Calculated properties

| formula | space group | case | lab value | theory | remark | result |
|---|---|---|---|---|---|---|
| InBi<sub>3</sub>O | Pm-3m | - | - | LDA | - | N(E) within ~0.2 eV of E<sub>F</sub> 0.684 states/eV per atom |
| BAl<sub>3</sub>N<sub>3</sub>P | Amm2 | - | - | r2SCAN | - | unit-cell edge length a 3.144 angstrom; unit-cell parameter b 6.308 angstrom; lattice parameter c 8.970 angstrom; ρ<sub>calc</sub> 3.076 g/cc; avg. NN distance r<sub>NN</sub> 1.808 angstrom; mean nearest-neighbour (NN) distance of aluminum for a coordination number of 3 1.914 angstrom |
| W<sub>2</sub>Hf<sub>2</sub>N<sub>3</sub> | Imm2 | - | - | MACE-MPA-0 (machine-learned potential) | - | ΔE<sub>f</sub> -0.88 eV/atom |
| GaBiSc<sub>2</sub>O | P4/mmm | - | - | HSE06 | - | volume per atom 19.6 A^3/atom |
| GeAsSe | Pnna | uniaxially strained by +0.75% along [010] | - | r²SCAN+D3(BJ) | - | first-shell As bond distance (max.) 2.471 angstrom; average transverse strain -0.217 % |
| LaAcK<sub>2</sub>Se<sub>4</sub> | P2/m | constrained to the K<sub>2</sub>AcLaS<sub>4</sub> lattice | - | DD-r²SCANH | - | computed smallest direct gap 3.623 eV |
| ordered Cd<sub>2</sub>Ta<sub>0.5</sub>Nb<sub>0.5</sub>N<sub>3</sub> | C2 | - | - | PBEsol | - | computed electronic band gap 0.81 eV |
| AgLi<sub>3</sub>Ba<sub>4</sub>As<sub>4</sub> | Imm2 | - | - | TASK | doubtful | average electron effective mass 0.37 m₀ |
| Sn<sub>2</sub>RhIr<sub>3</sub>Ti<sub>2</sub> | C222 | - | - | PBEsol | - | ΔE<sub>f</sub> -0.65 eV/atom |
| NaLa2CsTe4 | P2/m | - | - | vdW-DF3-opt2 | - | bulk elastic modulus 27 GPa |
| Ge<sub>4</sub>S<sub>5</sub>O<sub>3</sub> | P1 | - | - | PBEsol | - | computed electronic band gap 2.04 eV |
| ordered KAgSe<sub>0.5</sub>Te<sub>0.5</sub> | P-6m2 | - | - | LDA | - | volume per atom 27.0 A^3/atom |
| Sn<sub>2</sub>SiGe<sub>3</sub> | P3m1 | - | - | PET-MAD-S 1.6 (machine-learned potential) | - | ΔE<sub>f</sub> 0.08 eV/atom |
| Mg6SeSTe4 | C2/m | - | - | PBEsol | - | computed electronic band gap 0.45 eV |
| MoNbGe<sub>4</sub> | C2/m | - | - | r²SCAN+SOC | - | N(E) within ~0.2 eV of E<sub>F</sub> 0.294 states/eV per atom |
| ordered Zn<sub>0.5</sub>Hg<sub>0.5</sub>S<sub>0.25</sub>Se<sub>0.25</sub>Te<sub>0.5</sub> | Cmm2 | - | - | r2SCAN | - | lowest optical-branch frequency at the BZ center (negative for an imaginary mode) 20.82 1/cm |
| ScGa2AlN4 | I-4 | - | - | GAM | - | m<sub>h</sub>* (harmonic average over directions) 2.793 m₀ |
| Hg<sub>2</sub>BC<sub>2</sub> | I4/mmm | - | - | optB88-vdW | - | volume per atom 14.5 A^3/atom |
| Co<sub>3</sub>KCs<sub>2</sub>Se<sub>6</sub> | C2/m | (100) biaxial strain, ε<sub>∥</sub> = +2.4%, ε<sub>⊥</sub> = 0 | - | MACE-MPA-0 (machine-learned potential) | - | strain energy E<sub>s</sub> 8.621 meV/atom; mean in-plane normal stress in the tension-positive convention 2.329 GPa |
| wurtzite gallium nitride | P6<sub>3</sub>mc | - | band gap 3.39 eV (wurtzite, 298 K) | SCAN | - | computed electronic band gap 2.39 eV |
| Mo<sub>5</sub>Ta | P2/m | uniaxially strained by -1% along [100] | - | HSE06 | - | N(E) within ~0.2 eV of E<sub>F</sub> 0.403 states/eV per atom; strain energy E<sub>s</sub> 1.677 meV/atom; uniaxial stress (tension positive) -2.893 GPa |
| ThK<sub>2</sub>Br<sub>6</sub> | P-31m | +2% strain along the [11-20] axis, no transverse cell relaxation | - | HSE06+D3(BJ) | - | lowest optical-branch frequency at the BZ center (negative for an imaginary mode) -25.99 1/cm |
| Zr2NbCo6Sn3 | Immm | - | - | PET-OMat-S (machine-learned potential) | without LO-TO splitting | highest Γ-point phonon frequency 217 1/cm |
| BaSrLa4Zn2O10 | I422 | - | - | PBEsol | - | mean electronic dielectric constant ε<sub>∞</sub> 4.843; directionally averaged long-wavelength refractive index 2.201; signed birefringence (n<sub>ε</sub> − n<sub>ω</sub>) -0.039 |
| Hg<sub>3</sub>SSe<sub>2</sub> | I-4m2 | - | - | PET-OMat-S (machine-learned potential) | - | volume per atom 29.5 A^3/atom |
| SrCaAuSb | F-43m | - | - | BEEF-vdW | - | computed smallest direct gap 0.555 eV |
| BaSrSTe | R3m | - | - | rVV10 | - | volume per atom 35.3 A^3/atom |
| ordered Rb<sub>0.5</sub>Na<sub>0.5</sub>AgTe | P-3m1 | - | - | PBEsol | - | average electron effective mass 0.06 m₀ |
| VSb4 | C2/c | - | - | PET-OMat-S (machine-learned potential) | - | lowest optical-branch frequency at the BZ center (negative for an imaginary mode) 52.73 1/cm |
| barium aluminum niobate | Fm-3m | uniaxially strained by +3% along [111] | - | r2SCAN | - | ε<sub>s</sub> 34.2 |
| ordered Ba<sub>0.75</sub>Sr<sub>0.25</sub> | P-6m2 | - | - | PBEsol | - | unit-cell edge length a 4.294 angstrom; lattice parameter c 14.14 angstrom; ρ<sub>calc</sub> 3.674 g/cc; avg. NN distance r<sub>NN</sub> 4.294 angstrom |
| Al<sub>2</sub>InSc<sub>3</sub>N<sub>6</sub> | Pmmm | - | - | DSH | - | computed smallest direct gap 2.117 eV |